Computed values

## cubic indium(III) phosphide (F4̄3m, #216), F_P defect
r2SCAN+rVV10 results
d_min(F–In), q = 0: 2.23 Å
F off-site displacement, q = 0: 1.06 Å